orthorhombic InCsSb$_{4}$ [Pnma], temperature: 600, bands: hse06, carriers: electrons, doping: 19
functional: perturbation theory (r2SCAN)
optical dielectric constant (AMSET input): 10.2

cubic Ga$_{4}$Ru$_{3}$Co [Im$\bar{3}$m]
functional: r2SCAN, with independent particles
k$_{film}$(365 nm): 2.06
365 nm refractive index (RI) of the film: 2.52

orthorhombic Ti$_{2}$ZrO [Cmmm]
functional: r2SCAN+rVV10
density: 5.74 g/cc
signed distance to the hull of all other phases (positive above): -30 meV atom⁻¹
atomisation energy per atom: 6.26 eV atom⁻¹
density of states at the Fermi level: 0.56 per eV per atom

Ge2As2S7 [P21/c]
functional: DFT (r2SCAN)
atomic volume: 28.8 Å3/atom